According to LDA, In substituting for Zn in Ba4Au3Zn in Pmm2 (1 in 4) has a near-Fermi-level density of states (DOS, window half-width ≈ 0.4 eV) of 0.686 states/eV per atom.

At the r2SCAN+rVV10 level, YP5(001) surface in P21/m (5.2 Å film) shows a specific surface energy of 1.18 J/m^2.

According to vdW-DF2, a neutral sulfur vacancy (VS) (next to 4 Ni) in CoNi5S8 in I-4m2 (28-atom cell, from the pure elements) (remark: doubtful: it includes the strain energy of another functional's geometry) has a formation energy of 0.85 eV.

At the r²SCAN level, a neutral magnesium vacancy (VMg) (next to 2 Cu, 2 La and 8 Mg) in Mg4LaCu in P-62m (54-atom cell) shows an average outward displacement of the defect's nearest neighbors of -0.021 Å and a largest host-atom relaxation distance of 0.241 Å.

According to r²SCAN, BiAlO3(100) surface in Pnma (10.8 Å film) has a computed band gap of 2.81 eV.

According to GGA-PBEsol, Ti2CoCu in Fm-3m (remark: without LO-TO splitting) has a highest optical phonon frequency at Γ of 264 1/cm.

At the r²SCAN level, DyNi2Si2 in I4/mmm shows a computed band gap of 0.00 eV.

At the PET-MAD-S 1.6 (machine-learned potential) level, NbPdGa in I4mm shows an average volume per atom of 15.5 A^3/atom.